Relaxed structures from a DFT study of Cu on Al's site at the Al core of the 30° Shockley partial in AlSb (F-43m)

They can include metastable forms and reference structures, such as a clean host or a free molecule. Learned potentials proposed many of the starting structures, and made any amorphous part.

The defect in the dipole's cell (Al287CuSb288), relaxed in r2SCAN:
576
Lattice="23.3494 -21.4254 1.0394 22.1577 21.4254 -0.9375 0 0 17.4789" pbc="T T T"
Sb 13.612 10.257 -0.399
Al 16.153 11.144 -0.261
Al 31.32 11.085 -0.295
Sb 18.732 6.689 -0.209
Sb 26.33 6.661 -0.165
Al 28.856 7.529 -0.21
Al 21.265 7.565 -0.171
Sb 21.232 10.24 -0.188
Sb 28.804 10.204 -0.228
Al 23.76 11.119 -0.18
Sb 16.178 13.829 -0.232
Al 18.721 14.706 -0.156
Al 26.277 14.68 -0.175
Sb 23.879 3.107 -0.083
Al 18.8 4.016 -0.135
Al 26.402 3.989 -0.098
Sb 23.756 13.796 -0.145
Sb 18.784 17.384 -0.064
Sb 26.298 17.357 -0.095
Al 23.994 0.434 0.042
Al 16.569 0.459 0.049
Al 21.325 18.285 -0.037
Sb 14.115 -0.49 0.137
Al 14.139 -3.173 0.301
Al 29.268 -3.114 0.255
Sb 31.911 -7.557 0.422
Sb 34.455 -3.896 0.417
Al 11.686 -6.878 0.503
Al 34.441 -6.603 0.524
Sb 11.71 -4.246 0.51
Sb 9.147 -7.674 0.659
Al 6.644 -3.161 0.776
Al 37.003 -3.026 0.907
Sb 6.694 -0.466 0.934
Al 4.246 0.481 1.045
Sb 44.888 -0.458 1.166
Al 42.388 0.457 1.231
Sb 4.607 3.139 1.318
Sb 37.161 -0.348 1.38
Al 7.176 4.01 1.394
Sb 7.241 6.691 1.495
Al 37.541 4.1 1.577
Sb 37.65 6.757 1.642
Sb 35.017 3.363 1.731
Al 9.791 7.552 1.702
Sb 12.438 3.074 1.827
Al 12.344 11.182 1.762
Sb 14.912 6.687 1.869
Al 32.67 7.483 1.872
Sb 32.603 10.18 1.864
Sb 17.43 10.255 1.936
Sb 10.435 -0.676 1.999
Al 14.966 4.008 1.954
Sb 30.138 6.635 1.963
Sb 22.533 6.672 2.021
Al 25.06 7.549 2.016
Al 17.449 7.576 1.962
Sb 25.019 10.223 2
Al 19.965 11.134 1.994
Al 27.542 11.099 1.96
Sb 19.977 13.812 2.031
Sb 27.526 13.773 1.99
Al 22.507 14.698 2.05
Sb 20.076 3.117 2.071
Sb 27.684 3.1 2.087
Al 22.602 3.998 2.087
Al 30.221 3.955 2.06
Sb 22.557 17.375 2.141
Al 25.082 18.278 2.117
Sb 25.29 -0.461 2.219
Sb 32.736 -0.423 2.153
Al 20.233 0.448 2.246
Al 27.8 0.429 2.182
Sb 17.726 -0.449 2.294
Al 12.818 0.446 2.254
Sb 20.39 -18.288 2.391
Al 22.914 -17.388 2.355
Sb 22.997 -14.712 2.437
Al 25.525 -13.823 2.449
Al 22.992 -6.686 2.449
Sb 22.925 -4.014 2.376
Al 17.874 -3.123 2.405
Al 25.447 -3.13 2.383
Al 17.992 -13.793 2.492
Sb 17.987 -11.125 2.528
Sb 25.551 -11.145 2.481
Al 28.083 -10.257 2.53
Al 20.501 -10.242 2.481
Sb 20.472 -7.57 2.465
Sb 28.076 -7.579 2.501
Sb 15.374 -4.036 2.5
Sb 30.569 -3.999 2.482
Al 33.095 -3.053 2.537
Al 15.419 -6.713 2.55
Al 30.608 -6.678 2.581
Al 10.399 -3.291 2.621
Al 35.007 0.865 2.589
Sb 33.168 -11.175 2.691
Al 12.939 -10.307 2.676
Sb 12.922 -7.641 2.711
Sb 35.713 -7.544 2.741
Al 7.881 -6.776 2.846
Sb 7.888 -4.108 2.907
Al 38.256 -6.672 2.977
Al 8.16 0.453 3.003
Sb 38.307 -3.982 3.068
Al 40.877 -3.128 3.166
Sb 3.075 -0.464 3.238
Al 0.582 0.459 3.299
Sb 41.128 -0.458 3.398
Al 38.637 0.445 3.501
Sb 8.5 3.08 3.563
Sb 38.762 3.138 3.73
Al 11.077 3.912 3.944
Sb 11.076 6.618 3.917
Al 36.399 7.609 3.852
Cu 33.925 3.983 3.961
Sb 33.982 6.552 4.021
Al 13.61 7.559 4.03
Sb 13.612 10.257 3.971
Al 31.329 11.099 4.036
Al 28.862 7.54 4.135
Sb 28.81 10.216 4.129
Al 16.15 11.151 4.107
Sb 16.168 13.84 4.133
Sb 16.254 3.115 4.18
Sb 31.546 3.057 4.198
Al 18.791 4.005 4.237
Sb 18.726 6.681 4.161
Sb 26.336 6.662 4.194
Al 21.26 7.561 4.197
Sb 21.233 10.238 4.179
Al 23.762 11.122 4.186
Sb 23.768 13.8 4.222
Al 18.712 14.709 4.216
Al 26.291 14.688 4.19
Al 31.435 0.403 4.339
Sb 23.88 3.108 4.279
Al 26.399 3.986 4.254
Sb 18.765 17.387 4.314
Sb 26.341 17.37 4.27
Al 21.304 18.285 4.337
Sb 21.531 -0.452 4.419
Sb 28.964 -0.5 4.416
Al 24.035 0.438 4.399
Al 16.404 0.45 4.446
Sb 24.16 -18.288 4.533
Al 19.12 -17.384 4.585
Al 26.699 -17.386 4.55
Sb 26.784 -14.71 4.639
Al 21.738 -13.82 4.63
Sb 24.254 -7.585 4.643
Sb 19.148 -4.017 4.586
Sb 26.717 -4.038 4.591
Al 21.658 -3.123 4.553
Al 29.241 -3.145 4.634
Sb 13.875 -0.472 4.564
Sb 19.22 -14.708 4.667
Al 29.323 -13.823 4.709
Sb 21.753 -11.143 4.664
Sb 29.361 -11.14 4.729
Al 16.729 -10.256 4.728
Al 24.276 -10.258 4.663
Sb 16.699 -7.586 4.719
Al 19.21 -6.689 4.653
Al 26.782 -6.707 4.672
Al 14.096 -3.144 4.674
Sb 14.224 -11.16 4.827
Al 31.901 -10.247 4.85
Sb 31.914 -7.551 4.792
Sb 34.471 -3.897 4.783
Al 11.627 -6.709 4.877
Al 34.447 -6.605 4.892
Sb 11.59 -4.009 4.892
Sb 9.139 -7.65 5.012
Al 6.71 -3.167 5.137
Al 37.031 -3.045 5.246
Sb 6.973 -0.481 5.243
Al 35.008 0.873 5.253
Al 4.444 0.45 5.375
Sb 44.809 -0.457 5.559
Al 42.311 0.461 5.633
Sb 37.338 -0.385 5.688
Sb 4.638 3.124 5.677
Al 7.195 4.002 5.744
Al 37.553 4.133 5.924
Sb 7.252 6.685 5.852
Sb 37.66 6.78 6.031
Al 9.798 7.552 6.064
Al 12.345 11.183 6.131
Sb 12.399 3.048 6.219
Sb 35.038 3.358 6.189
Sb 14.9 6.669 6.243
Al 32.651 7.52 6.155
Sb 32.593 10.206 6.192
Al 14.945 3.984 6.332
Al 30.19 3.961 6.305
Sb 30.128 6.643 6.301
Al 17.439 7.567 6.329
Sb 17.426 10.248 6.3
Al 27.54 11.095 6.32
Sb 20.082 3.118 6.437
Sb 27.663 3.099 6.44
Sb 22.535 6.672 6.386
Al 25.061 7.548 6.373
Sb 25.018 10.221 6.365
Al 19.963 11.129 6.36
Sb 19.98 13.807 6.393
Sb 27.52 13.767 6.362
Al 22.51 14.697 6.413
Sb 32.918 -0.371 6.463
Al 22.606 3.999 6.452
Sb 22.565 17.375 6.497
Al 25.09 18.282 6.47
Sb 17.756 -0.455 6.595
Sb 25.256 -0.466 6.618
Al 20.256 0.449 6.578
Al 27.753 0.429 6.59
Al 22.899 -17.385 6.725
Sb 20.368 -18.286 6.754
Sb 22.991 -14.71 6.809
Al 25.518 -13.814 6.822
Sb 20.47 -7.569 6.843
Al 22.989 -6.688 6.824
Sb 15.377 -4.042 6.84
Sb 22.921 -4.016 6.754
Al 17.876 -3.127 6.759
Al 25.441 -3.133 6.757
Al 12.663 0.427 6.806
Al 18.006 -13.785 6.875
Sb 17.989 -11.119 6.909
Sb 25.551 -11.137 6.852
Al 20.503 -10.24 6.857
Al 28.085 -10.25 6.904
Sb 28.084 -7.57 6.872
Al 15.425 -6.716 6.904
Sb 30.591 -3.98 6.85
Al 33.123 -3.021 6.894
Al 12.939 -10.307 7.008
Sb 12.925 -7.643 7.005
Al 30.619 -6.665 6.953
Sb 33.17 -11.175 7.057
Sb 35.71 -7.543 7.113
Al 7.875 -6.786 7.216
Al 10.373 -3.287 7.193
Al 38.252 -6.666 7.348
Sb 7.866 -4.122 7.311
Sb 38.294 -3.974 7.447
Al 40.859 -3.117 7.545
Sb 3.119 -0.457 7.528
Al 0.62 0.459 7.613
Al 8.001 0.481 7.558
Sb 10.368 -0.668 7.809
Sb 41.022 -0.437 7.805
Al 38.509 0.501 7.946
Sb 8.462 3.111 7.954
Sb 38.743 3.169 8.109
Al 36.368 7.622 8.232
Al 11.055 3.928 8.326
Sb 11.068 6.628 8.289
Sb 13.613 10.257 8.34
Al 33.824 4.091 8.416
Sb 33.854 6.751 8.388
Al 13.607 7.562 8.4
Al 31.313 11.096 8.386
Sb 16.275 3.117 8.546
Sb 18.731 6.691 8.528
Al 28.85 7.531 8.487
Sb 21.232 10.241 8.549
Sb 28.802 10.205 8.492
Al 16.153 11.147 8.472
Sb 16.176 13.833 8.494
Al 31.588 0.478 8.624
Sb 23.874 3.106 8.649
Sb 31.365 3.135 8.556
Al 18.8 4.017 8.601
Al 26.394 3.989 8.617
Sb 26.325 6.662 8.559
Al 21.264 7.566 8.564
Al 23.76 11.12 8.553
Sb 23.756 13.796 8.592
Al 18.72 14.707 8.579
Al 26.276 14.68 8.558
Sb 26.298 17.357 8.642
Sb 18.784 17.385 8.669
Al 21.326 18.285 8.699
Sb 21.481 -0.451 8.802
Sb 29.084 -0.451 8.753
Al 23.992 0.434 8.785
Al 16.57 0.459 8.788
Sb 24.169 -18.29 8.888
Al 26.709 -17.39 8.904
Al 21.643 -3.121 8.925
Sb 14.115 -0.49 8.876
Al 19.121 -17.383 8.954
Sb 19.224 -14.709 9.048
Sb 26.788 -14.714 8.999
Al 21.741 -13.818 9.006
Sb 21.759 -11.141 9.036
Al 24.282 -10.252 9.035
Sb 24.266 -7.577 9.013
Al 19.196 -6.685 9.025
Al 26.793 -6.69 9.041
Sb 19.13 -4.011 8.959
Sb 26.738 -4.016 8.958
Al 14.139 -3.172 9.039
Al 29.265 -3.115 8.998
Al 29.33 -13.836 9.072
Sb 29.363 -11.15 9.097
Al 16.711 -10.25 9.101
Sb 16.681 -7.578 9.094
Sb 14.196 -11.134 9.2
Al 31.9 -10.254 9.218
Sb 31.911 -7.559 9.163
Al 11.685 -6.877 9.237
Sb 11.711 -4.245 9.247
Sb 34.461 -3.901 9.157
Al 34.441 -6.606 9.264
Sb 9.144 -7.665 9.37
Al 6.644 -3.161 9.509
Al 37.021 -3.055 9.645
Sb 6.695 -0.466 9.671
Al 4.246 0.48 9.783
Sb 44.883 -0.458 9.898
Al 42.38 0.453 9.96
Sb 37.188 -0.398 10.101
Sb 4.607 3.138 10.055
Al 7.176 4.008 10.133
Sb 7.241 6.689 10.234
Al 37.571 4.091 10.349
Sb 37.626 6.749 10.397
Al 9.791 7.549 10.441
Al 12.344 11.178 10.501
Sb 12.44 3.075 10.566
Sb 35.077 3.244 10.561
Sb 14.913 6.688 10.608
Al 32.58 7.635 10.564
Sb 32.568 10.289 10.578
Sb 10.435 -0.675 10.736
Al 14.968 4.01 10.694
Sb 30.094 6.677 10.687
Al 17.45 7.579 10.699
Al 25.058 7.552 10.744
Sb 25.019 10.225 10.734
Sb 17.429 10.259 10.673
Al 19.966 11.135 10.732
Al 27.541 11.101 10.687
Sb 27.525 13.774 10.724
Sb 20.075 3.12 10.809
Sb 27.64 3.106 10.819
Al 22.6 4.001 10.821
Al 30.143 4.002 10.762
Sb 22.532 6.674 10.757
Sb 19.976 13.813 10.768
Al 22.508 14.697 10.788
Sb 32.725 -0.456 10.862
Al 27.805 0.435 10.929
Sb 22.556 17.374 10.879
Al 25.083 18.275 10.856
Sb 25.295 -0.459 10.964
Sb 17.727 -0.446 11.034
Al 12.818 0.447 10.992
Al 20.234 0.451 10.987
Sb 20.384 -18.293 11.114
Al 22.91 -17.39 11.085
Sb 22.926 -4.014 11.116
Al 17.875 -3.119 11.145
Al 25.447 -3.128 11.123
Sb 22.998 -14.715 11.179
Al 17.978 -13.8 11.244
Al 25.525 -13.825 11.19
Sb 25.549 -11.147 11.222
Al 20.497 -10.246 11.223
Sb 20.471 -7.573 11.205
Sb 28.072 -7.583 11.241
Al 22.991 -6.687 11.189
Sb 15.375 -4.029 11.24
Sb 30.56 -4.012 11.222
Sb 17.981 -11.131 11.272
Al 28.081 -10.261 11.27
Al 15.421 -6.704 11.29
Al 30.603 -6.688 11.323
Al 33.085 -3.076 11.275
Sb 33.167 -11.178 11.43
Al 12.938 -10.286 11.416
Al 10.399 -3.29 11.358
Al 35.044 0.703 11.354
Sb 12.922 -7.624 11.451
Sb 35.714 -7.55 11.48
Al 7.88 -6.776 11.571
Sb 7.887 -4.108 11.64
Al 38.263 -6.692 11.717
Al 8.159 0.449 11.742
Sb 38.321 -4.013 11.805
Al 40.884 -3.138 11.906
Sb 3.073 -0.466 11.975
Al 0.578 0.456 12.035
Sb 41.146 -0.469 12.133
Al 38.65 0.408 12.237
Sb 8.499 3.077 12.302
Sb 38.808 3.107 12.473
Al 36.368 7.614 12.6
Al 11.076 3.911 12.684
Al 33.86 4.183 12.732
Sb 11.076 6.616 12.656
Sb 33.831 6.82 12.74
Sb 13.612 10.255 12.712
Al 13.611 7.558 12.77
Al 16.151 11.147 12.85
Al 31.307 11.144 12.782
Sb 16.256 3.118 12.92
Sb 31.421 3.106 12.924
Sb 18.728 6.685 12.901
Sb 26.32 6.671 12.934
Al 21.264 7.563 12.938
Al 28.834 7.564 12.876
Sb 21.235 10.24 12.919
Sb 28.799 10.235 12.87
Al 23.766 11.121 12.927
Sb 16.169 13.832 12.88
Al 26.295 14.684 12.93
Sb 23.867 3.109 13.019
Al 18.793 4.009 12.977
Al 26.377 3.997 12.995
Sb 23.77 13.8 12.961
Al 18.712 14.705 12.958
Sb 26.342 17.366 13.009
Al 24.037 0.439 13.141
Al 31.515 0.412 13.077
Sb 18.766 17.382 13.058
Al 21.305 18.281 13.078
Sb 21.532 -0.451 13.159
Sb 29.015 -0.461 13.157
Al 16.404 0.454 13.186
Sb 24.158 -18.292 13.266
Al 19.148 -17.393 13.325
Al 26.698 -17.389 13.287
Sb 19.148 -4.016 13.325
Sb 26.727 -4.023 13.33
Al 21.658 -3.122 13.293
Sb 13.875 -0.467 13.303
Sb 19.221 -14.715 13.408
Sb 26.785 -14.713 13.378
Al 21.738 -13.82 13.371
Al 29.324 -13.826 13.448
Sb 21.754 -11.143 13.404
Al 24.278 -10.255 13.403
Sb 24.259 -7.579 13.383
Al 19.209 -6.689 13.392
Al 26.787 -6.696 13.412
Al 14.096 -3.138 13.414
Al 29.252 -3.122 13.372
Sb 29.362 -11.142 13.468
Al 16.723 -10.252 13.469
Sb 16.698 -7.583 13.458
Sb 31.916 -7.556 13.531
Sb 34.48 -3.903 13.521
Sb 14.217 -11.156 13.567
Al 31.901 -10.25 13.589
Al 11.627 -6.697 13.618
Al 34.449 -6.608 13.63
Sb 11.589 -3.999 13.632
Sb 9.13 -7.617 13.754
Al 6.713 -3.176 13.878
Al 37.063 -3.09 13.994
Sb 6.973 -0.487 13.983
Al 35.108 0.706 13.967
Al 4.442 0.447 14.114
Sb 44.813 -0.462 14.3
Al 42.316 0.454 14.376
Sb 4.635 3.121 14.415
Sb 37.43 -0.465 14.451
Al 7.192 4 14.483
Sb 7.251 6.683 14.591
Al 37.611 4.088 14.675
Sb 35.127 3.229 14.829
Sb 37.637 6.747 14.757
Al 9.797 7.55 14.804
Al 32.58 7.635 14.948
Al 12.344 11.181 14.871
Sb 12.399 3.048 14.959
Sb 14.9 6.67 14.983
Sb 17.427 10.247 15.043
Sb 32.569 10.289 14.955
Al 14.945 3.985 15.073
Al 30.137 4.003 15.086
Sb 22.536 6.674 15.131
Sb 30.093 6.679 15.053
Al 25.063 7.55 15.126
Al 17.441 7.566 15.071
Sb 25.02 10.223 15.111
Al 19.965 11.128 15.101
Al 27.542 11.096 15.075
Sb 19.981 13.806 15.136
Sb 27.52 13.768 15.108
Sb 32.958 -0.389 15.22
Sb 20.083 3.12 15.179
Sb 27.635 3.106 15.183
Al 22.607 4.001 15.199
Al 22.511 14.695 15.154
Sb 22.566 17.373 15.239
Al 25.091 18.28 15.211
Sb 17.756 -0.452 15.334
Al 27.771 0.435 15.33
Al 20.255 0.45 15.317
Sb 25.269 -0.462 15.356
Sb 20.386 -18.293 15.497
Al 22.91 -17.389 15.465
Sb 22.994 -14.713 15.546
Sb 22.923 -4.015 15.493
Al 17.877 -3.124 15.498
Al 25.443 -3.13 15.497
Al 12.662 0.428 15.547
Al 17.985 -13.798 15.607
Al 25.52 -13.815 15.56
Sb 17.983 -11.129 15.645
Sb 25.551 -11.138 15.59
Al 28.084 -10.251 15.642
Al 20.498 -10.245 15.595
Sb 20.469 -7.572 15.582
Sb 28.082 -7.571 15.61
Al 15.426 -6.71 15.644
Al 22.989 -6.688 15.563
Sb 15.378 -4.036 15.579
Sb 30.586 -3.988 15.585
Al 33.115 -3.037 15.627
Sb 12.926 -7.632 15.745
Al 30.616 -6.67 15.688
Sb 33.169 -11.178 15.797
Al 12.939 -10.293 15.751
Sb 35.71 -7.545 15.854
Al 10.372 -3.286 15.936
Al 7.876 -6.791 15.977
Al 38.254 -6.68 16.103
Sb 7.866 -4.125 16.059
Sb 38.295 -3.995 16.212
Al 40.858 -3.123 16.291
Sb 3.12 -0.459 16.27
Al 7.998 0.479 16.298
Al 0.621 0.458 16.355
Sb 10.367 -0.668 16.551
Sb 41.044 -0.446 16.56
Al 38.538 0.494 16.703
Sb 8.46 3.109 16.693
Sb 38.789 3.164 16.857
Al 33.849 4.057 17.003
Sb 11.067 6.628 17.03
Al 36.371 7.613 16.961
Al 11.053 3.928 17.065
Sb 33.863 6.723 17.075
Al 13.606 7.561 17.14
Sb 16.275 3.117 17.286
Sb 31.383 3.136 17.271
Al 31.612 0.481 17.368
Sb 21.482 -0.45 17.538
Sb 29.102 -0.45 17.492
Sb 24.171 -18.29 17.634
Al 26.71 -17.391 17.645
Al 19.148 -17.385 17.702
Sb 26.789 -14.714 17.738
Al 21.742 -13.816 17.739
Sb 19.13 -4.012 17.697
Sb 26.74 -4.014 17.697
Al 21.643 -3.121 17.663
Sb 19.227 -14.709 17.775
Al 29.33 -13.835 17.811
Sb 21.761 -11.14 17.773
Sb 29.363 -11.149 17.835
Al 16.71 -10.252 17.837
Al 24.283 -10.251 17.773
Sb 16.681 -7.58 17.831
Sb 24.267 -7.575 17.752
Al 19.195 -6.686 17.764
Al 26.795 -6.688 17.78
Sb 14.197 -11.141 17.933
Al 31.901 -10.253 17.957
